r2SCAN+D4 gives Hf3SeS (P4/nmm) an average volume per atom of 20 Å3/atom.

hybrid DFT (HSE06) predicts that Sc2V2O7 (Fd-3m) has a computed min. direct gap of 2.68 eV.

DFT (r2SCAN) gives a La4NiAg(111) slab (F-43m) (alternative slab cut, spin polarization off) a surface energy of 0.9 J/m².

DFT (r2SCAN) predicts that La2ZnO2 (I4/mmm) has an average volume per atom of 22 Å3/atom.